Computed values

We ran r2SCAN+rVV10 on a (101) slab of monoclinic yttrium trinitrate (Y(NO$_{3}$)$_{3}$) (P2$_{1}$/c, no. 14) (top layer half a layer of O, then half a layer of N$_{2}$O$_{4}$, YO, half a layer of O and NO, from the bulk band edges) and found that its electron affinity is 4.49 eV.
We ran r2SCAN+U on trigonal B2 Mn4 O25 S6(10$\bar{1}$0) (P$\bar{3}$, no. 147) (top layer O, then O, from the bulk band edges) and found that its electron affinity is 2.37 eV.
We ran r2SCAN+rVV10 on orthorhombic ordered Sn$_{0.25}$Ge$_{0.75}$Te(100) (Pmn2$_{1}$, no. 31) (top layer Ge$_{2}$Te$_{2}$, then SnGeTe$_{2}$, from the bulk band edges) and found that its electron affinity is 3.93 eV.
When orthorhombic Bi1 Cl1 Mn1 S2(100) (Pnma, no. 62) (top layer half a layer of S, then Bi, from the bulk band edges) is calculated with hybrid DFT (HSE06), the electron affinity is 3.18 eV.
When orthorhombic O7 Ta1 Y3(001) (Cmcm, no. 63) (top layer 2 O, then YTa, from the bulk band edges) is calculated with DFT (r2SCAN), the electron affinity is 1.98 eV.
When orthorhombic C1 F1 N1 S1 Sn1(010) (Pnma, no. 62) (top layer half a layer of C1 F1 N1 S1 Sn1, then C1 F1 N1 S1 Sn1, from the bulk band edges) is calculated with hybrid DFT (HSE06), the electron affinity is 2.43 eV.
We ran hybrid DFT (HSE06) on the (001) surface of BaPt2S3 (P41212) (ending in S (out of BaS3) over 2 Pt, from the bulk band edges) and found that its electron affinity is 4.11 eV.
When orthorhombic ordered Hg$_{0.5}$Zn$_{0.5}$S(100) (Pmc2$_{1}$, no. 26) (top layer HgS, then ZnS, from the bulk band edges) is calculated with DFT (r2SCAN), the electron affinity is 4.81 eV.
When monoclinic Ho1 K3 O8 P2(10$\bar{1}$) (P2$_{1}$/m, no. 11) (top layer 3 O, then K, from the bulk band edges) is calculated with DFT (r2SCAN) (remark: 4f levels left out), the electron affinity is -0.35 eV.
We ran r2SCAN+rVV10 on hexagonal ordered W$_{0.25}$Mo$_{0.75}$Se$_{2}$(0001) (P$\bar{6}$m2, no. 187) (top layer Se, then Mo, Se, Se, Mo, Se, Se and Mo, from the bulk band edges) and found that its electron affinity is 4.17 eV.
We ran DFT (r2SCAN) on monoclinic ordered RuSe$_{0.5}$S$_{1.5}$(010) (P2$_{1}$, no. 4) (top layer SeS, then 2 Ru, from the bulk band edges) and found that its electron affinity is 4.64 eV.
We ran r2SCAN+rVV10 on rhombohedral ordered Cd$_{0.5}$Zn$_{0.5}$Te(01$\bar{1}$8) (R3m, no. 160) (top layer Te, then CdZnTe, from the bulk band edges) and found that its electron affinity is 4.19 eV.
We ran hybrid DFT (HSE06) on triclinic Cu3 K2 O12 Se4(010) (P$\bar{1}$, no. 2) (top layer K, then O, from the bulk band edges) and found that its electron affinity is 2.79 eV.
We ran DFT (r2SCAN) on monoclinic Ba3 O20 Si4 Te1 Zn6(100) (C2/m, no. 12) (top layer 2 O, then O, from the bulk band edges) and found that its electron affinity is 3.87 eV.
When orthorhombic Al3 N1 O3(110) (Pnma, no. 62) (top layer half a layer of Al, then Al$_{2}$O$_{3}$N and Al, from the bulk band edges) is calculated with hybrid DFT (HSE06), the electron affinity is 0.39 eV.
We ran hybrid DFT (HSE06) on tetragonal Rb$_{2}$KScF$_{6}$(001) (top layer F, then 2 Rb, from the bulk band edges) and found that its electron affinity is -0.33 eV.